Computed values

- bare Ru(0001), Br atom (bonded to H, and to Ru of the surface) of intact adsorbed HBr, coverage 0.99 per nm²: PBEsol ΔSCF on r2SCAN+rVV10 geometries (remark: at best metastable, as a reacted form is lower) Br 3d5/2 core-level binding energy (CLBE, Fermi-level reference, aligned to one measured peak) 70.53 eV